First-principles data

1. Y5RhAu4 in P4/mmm, (110) surface, 9.9 Å film: r2SCAN+D3(BJ)+SOC (remark: doubtful) average DOS within approximately ±0.2 eV of the Fermi level 0.658 states/eV per atom
2. MnPdS2 in R-3m, (10-10) surface, 3.6 Å film: vdW-DF-C09 average DOS within approximately ±0.2 eV of the Fermi level 0.627 states/eV per atom, electron spin polarization in an energy window around E_F 30.70 %, largest local magnetic moment (spin contribution) 2.345 Bohr magnetons
3. MoSSe in No. 58, two-dimensional crystal, 1 monolayer: DFT (LDA) (remark: doubtful: it includes the strain energy of another functional's geometry) E_f -0.87 eV atom⁻¹
4. GaMoO4F in No. 129, (1 0 0) surface plane, 13.6 Å slab: DFT-PBEsol valence band maximum below the vacuum level 8.06 eV
5. Fe3Sn in No. 194, vanadium on the tin site, substituted fraction x = 1/6: DFT-PBEsol (remark: doubtful) average DOS within approximately ±0.4 eV of the Fermi level 0.927 states/eV per atom, electron spin polarization in an energy window around E_F -29.98 %, total spin moment per cell 34.84 Bohr magnetons, largest local magnetic moment (spin contribution) 2.128 Bohr magnetons
6. AlIn3Cu2 in Fmm2: DFT (LDA) average DOS within approximately ±0.4 eV of the Fermi level 0.365 states/eV per atom
7. Ba2LaZrO6 in No. 12, neutral Vac(O) center (4-fold site), periodic cell with 30 atoms: DFT-r2SCAN mean outward relaxation of the nearest neighbours around the defect 0.045 angstrom, largest displacement magnitude among host-lattice atoms 1.060 angstrom
8. Ni3In in No. 194, Ca(In) center, substituted fraction x = 1/6: DFT-PBEsol cell parameter a 5.316 angstrom, c 4.160 angstrom, average distance from the impurity site to the 12 nearest atoms 2.718 angstrom, change in average atomic volume 1.821 %
9. MnS2O6F2 (manganese(II) fluorosulfate) in No. 147, neutral Vac(F) center, periodic cell with 33 atoms: DD-r2SCANH computed energy of the lowest unoccupied state relative to the highest occupied state 4.931 eV, total spin moment per cell 14 Bohr magnetons, largest local magnetic moment (spin contribution) 4.646 Bohr magnetons
10. ZnTiN2 (zinc titanium nitride) in No. 33: DFT-r2SCAN computed band-gap energy 2.69 eV
11. Sn2GeSe6 in No. 12, two-dimensional crystal, 2-layer stack: rev-vdW-DF2 electron affinity 5.77 eV
12. BaZrPd2Sb2 in No. 164: optPBE-vdW (remark: doubtful: it includes the strain energy of another functional's geometry) E_f -0.86 eV atom⁻¹
13. Sc5IrZn4 in P4/mmm: DFT-r2SCAN cell parameter a 3.299 angstrom, c 16.60 angstrom
14. Ba2CuZn in Amm2, (110) surface, 9.8 Å film: DFT (LDA) workfunction 1.22 eV
15. Cu2MoBr6 in No. 148, two-dimensional crystal, 2-layer stack: DFT (LDA) workfunction 5.77 eV
16. FeCo3Ge in Cmcm, (010) surface, 14.1 Å film: HSE03 magnetic moment 1.58 Bohr magnetons per atom
17. Mn3Pd7 in No. 12: DFT-PBEsol (remark: not the ground state) computed band-gap energy 0.00 eV
18. UGeTe in I4/mmm: DFT-HSE06 largest local magnetic moment (spin contribution) 2.049 Bohr magnetons [experimental value: ordered moment 1.5 μB (UGeTe type, for U)]
19. CaCo3Ga2 in No. 191, Sr(Ca) center, substituted fraction x = 1/6: DFT-r2SCAN average DOS within approximately ±0.4 eV of the Fermi level 0.635 states/eV per atom, electron spin polarization in an energy window around E_F -44.30 %, total spin moment per cell 26.12 Bohr magnetons, largest local magnetic moment (spin contribution) 1.722 Bohr magnetons
20. Ca3Al2Si2 in No. 71: DFT-PBEsol E_f -0.44 eV atom⁻¹
21. SrHfO3 (strontium hafnate) in No. 63, Cd(Sr) center (8-fold site), substituted fraction x = 1/8: DFT-PBEsol cell parameter a 8.044 angstrom, unit-cell edge length b 8.159 angstrom, c 8.165 angstrom
22. ordered HfS1.2Se0.8 in No. 12, two-dimensional crystal, 2-layer stack: optB88-vdW valence band maximum below the vacuum level 6.26 eV
23. ScPd6Sn2 in P-62m, (10-10) surface, 19.4 Å film: DFT-PBEsol workfunction 4.74 eV
24. Ba2Cu2BiS5 in No. 12, (0 1 0) surface plane, 8.1 Å slab: DFT-r2SCAN workfunction 4.57 eV
25. Sc6AlN7 in No. 12, (1 0 0) surface plane, 9.8 Å slab: DFT-PBEsol surface energy per unit area 1.95 J/m²
26. ordered Hf0.2Ti0.8C in No. 139, (1 1 0) surface plane, 8.7 Å slab: optB88-vdW workfunction 4.61 eV
27. SrScAg2 in No. 123, Au(Ag) center, substituted fraction x = 1/16: r2SCAN+SOC average DOS within approximately ±0.4 eV of the Fermi level 0.754 states/eV per atom
28. Sc2In2GaN5 in No. 71: SevenNet-l3i5 (machine-learned potential) lowest ω_opt(Γ) (< 0 if imaginary) -33.28 cm^-1
29. RhAsS in No. 29, Ni(Rh) center, substituted fraction x = 1/8: EV93 (remark: doubtful: the moment doesn't fit the electron count, so bands are partly filled on this k-mesh) computed max. energy gap near E_F 0.635 eV, computed energy of the lowest unoccupied state relative to the highest occupied state 0.000 eV [experimental value: undoped RhAsS (phase not stated): band gap 1.2 eV]
30. ordered Mg0.125Cd0.875Te in No. 160, Sb(Te) center (site 2 of 8), substituted fraction x = 1/24: DFT-HSE06 (remark: doubtful) computed max. energy gap near E_F 1.302 eV
31. SrIrZn2 in No. 194, (10-10) surface plane, 11.2 Å slab: r2SCAN+D3(BJ) average DOS within approximately ±0.2 eV of the Fermi level 0.387 states/eV per atom
32. ordered Ge1.5Si3.5C in No. 156, Sb(Ge) center (next to 1 Ge and 3 Si), substituted fraction x = 1/12: vdW-DF3-opt1 (remark: doubtful: it includes the strain energy of another functional's geometry) ΔE_sub 1.13 eV